Simulation summary

With r2SCAN, we obtain for Na2Cu2ThS4 (C2/m) a distance to the next valence band of 0.33 eV.
With r2SCAN, we obtain for Sr2SeF2 (I4/mmm) a distance to the next valence band of 0.08 eV.
With r2SCAN, we obtain for Ca3Ga2N4 (C2/m) a distance to the next valence band of 0.33 eV.
With r2SCAN, we obtain for Ba3(Te2O5)(TeO3)Br2 (Pnma) a distance to the next valence band of 0.00 eV.